Calculated properties

SrBi2S4 (Cmcm), As substituting for S (next to 4 Bi), 1 in 16 by HSE => net spin moment of the cell 1 μB
Au3 Ba1 Ge1 (No. 12), arsenic dopant on a germanium site (As(Ge)), 1 in 6 by SG4 (remark: doubtful: it includes the strain energy of another functional's geometry) => substitution energy 0.11 eV
post-titanite CaGe2O5, gold dopant on a germanium site (Au(Ge)) (6-fold site), 1 in 8 by vdW-DF-C09 => net spin moment of the cell 0.993 μB, largest spin moment on one atom 0.349 μB
(110) Ag1 Sr5 Zn4 surface (No. 123), 8.1 Å film by PET-OMAD-S (machine-learned potential) => surface energy 0.48 J/m2
Cu6 O8 Y1 (No. 225), neutral oxygen vacancy (V(O)), 60-atom cell, from the pure elements by HSE (remark: doubtful: it includes the strain energy of another functional's geometry) => formation energy 1.24 eV
Au2 Pd5 V1 (No. 139) by GGA-PBEsol (remark: without LO-TO splitting) => highest zone-center phonon 224 cm-1
Bi2 Fe1 Hf3 Zr3 (No. 157) by r²SCAN => lattice constant a 7.858 Å, lattice constant c 3.653 Å
(010) Ir1 O4 Sc1 surface (No. 14), 7.6 Å film by MS-PBEl => density of states within about 0.2 eV of the Fermi level 0.454 states/eV per atom
As2 In5 N2 Sb1 (No. 8), neutral nitrogen vacancy (V(N)) (site 1 of 2), 30-atom cell by HSE12s => density of states within about 0.4 eV of the Fermi level 0.202 states/eV per atom
(110) Ge4 V1 W1 surface (No. 123), 4.6 Å film by SevenNet-l3i5 (machine-learned potential) => surface energy 0.76 J/m2
Cu2 Ga3 Zr2 (No. 11), neutral copper antisite on the gallium site (Cu(Ga)) (3-fold site), 28-atom cell, from the pure elements by PET-OMAD-S (machine-learned potential) => formation energy 1.10 eV
Ir1 Sc1 Y1 (No. 62) by GGA-PBEsol => formation energy -0.76 eV/atom
ordered CsNa0.5Li1.5As (No. 6), strontium dopant on a sodium site (Sr(Na)), 1 in 4 by r2SCAN+D3(BJ) (remark: doubtful: it includes the strain energy of another functional's geometry) => substitution energy 0.30 eV
Cu1 Ni1 Sc1 (No. 107) by rev-vdW-DF2 => density of states within about 0.4 eV of the Fermi level 0.699 states/eV per atom
O1 Sn2 Ti6 (No. 164), neutral interstitial oxygen (O(i)), 27-atom cell by r2SCAN+rVV10 => density of states within about 0.4 eV of the Fermi level 0.768 states/eV per atom
(010) Ca1 O6 Sr5 surface (No. 12), 10.8 Å film by HSE => mean distance to the nearest neighbour 2.392 Å, distance between the film's outermost nuclei 8.839 Å, shortest distance between two atoms 2.268 Å
B3 Mn5 (No. 69) by GGA-PBEsol => lattice constant a 7.491 Å, lattice constant b 7.492 Å, lattice constant c 9.844 Å
(100) mercury(II) sulfide surface (No. 31), 9.6 Å film by HSEsol => calculated band gap 1.06 eV [measured: bulk HgS (red, P3121): band gap = 2.07 eV]
Cd2 Se4 Sn1 (No. 82) by r²SCAN => hole mass (harmonic mean over directions) 0.325 m_e
(11-20) Ga1 La1 Pd2 surface (No. 166), 4.4 Å film by r²SCAN => mean distance to the nearest neighbour 2.626 Å, distance between the film's outermost nuclei 2.130 Å, shortest distance between two atoms 2.530 Å
VRuGa (I4mm), (100) surface, 10.5 Å film by HSE => work function 4.08 eV
Au1 La1 N1 (No. 129), neutral gold vacancy (V(Au)), 24-atom cell, from the pure elements by SCAN (remark: doubtful: it includes the strain energy of another functional's geometry) => formation energy 0.66 eV
(001) B1 Pd2 surface (No. 58), 4.7 Å film by BEEF-vdW => work function 5.00 eV
MgHfO3 (R-3), (10-11) surface, 13.1 Å film by GGA-PBEsol => surface energy 1.56 J/m2
(100) Ba1 Rb2 Se4 Sn2 surface (No. 12), 8.1 Å film by WC => electron affinity 3.29 eV
(100) Mn1 Nb2 Si2 surface (No. 127), 12.6 Å film by HISS (remark: not the ground state) => magnetic moment 0.64 μB/atom
Hg1 Mg2 Se3 (No. 9) by r²SCAN => electron effective mass 0.18 m_e
ordered BaSn2.75Ge0.25 (No. 44) by r2SCAN+SOC => calculated band gap 0.00 eV
La2 Sn2 Sr1 (No. 127) by MACE-MPA-0 (machine-learned potential) => elastic constant C44 15.47 GPa, Poisson's ratio (Hill average) 0.287, longitudinal speed of sound in a polycrystal 3.239 km/s, transverse speed of sound in a polycrystal 1.769 km/s, elastic Debye temperature 180.4 K
C3 Mo4 (No. 160), neutral molybdenum vacancy (V(Mo)) (site 3 of 4), 28-atom cell by r²SCAN => density of states within about 0.4 eV of the Fermi level 0.547 states/eV per atom
Dy1 Tl3 (No. 221), zinc dopant on a thallium site (Zn(Tl)), 1 in 24 by GGA-PBEsol (remark: doubtful) => substitution energy 0.41 eV
CZGeSe (No. 42) by GGA-PBEsol => reflectance at 589 nm 27.72 %, refractive index at 589 nm 3.063, extinction coefficient at 589 nm 0.666, refractive index at 193 nm 2.041, extinction coefficient at 193 nm 2.186